First-principles data

Q: What does r2SCAN+rVV10 give for wurtzite Zn₀.₆₇Mg₀.₃₃O doped with Si (4.17% of cation sites), charge-compensated by cation vacancies (4.17% of cation sites) (stress-free, one quasi-random Zn28Mg16Si2O48 cell) (remark: not checked against measurements)?
A: The k_t² is 15.7 %.

Q: What does PBEsol give for anion-substituted WZ GaN ([As] = 4.17% of anions) (stress-free, Ga48N46As2 cell) (remark: not checked against measurements)?
A: The k_t² is 1.5 %.

Task: estimate the PBEsol result for wurtzite GaN with 8.33% Li and 16.7% Ti on the cation sublattice (stress-free, one quasi-random Ga36Ti8Li4N48 cell) (remark: not checked against measurements).
Answer: k_t² 3.2 %